Simulation summary

According to r²SCAN+rVV10, a surface In atom (bonded to 3 As, and to 2 O of the adsorbate; 2.4 Å below the adsorbate-free surface's top heavy atom) beside intact adsorbed RuO4 on bare In0.5Ga0.5As(110) (coverage 0.69 per nm²) (remark: the alloy is an ordered stand-in; a bond of the surface opens) has a shortest In–As bond length of 2.60 Å, a max. In-As bond distance of 2.65 Å, a shortest surface–adsorbate In–O distance of 2.18 Å and a maximum In–O bond distance to the adsorbate of 2.30 Å.